DFT (PBEsol) gives Nb3CrAl2C2 in P3m1 a heat of formation of -0.46 eV/atom.